DFT results

According to one-shot HSE06 on r²SCAN+rVV10 orbitals and geometries, a free-standing (001) film of 6 cation layers cut from monoclinic (P21/c) ZrO2 (2×1 cell, bare, doped with 1 Sn for Zr per 54 Å² cell, dopants in the outermost cation layer) (remark: not checked against measurements) has a solution energy (taking up rutile SnO2 and giving off monoclinic ZrO2) of 0.282 eV per Sn.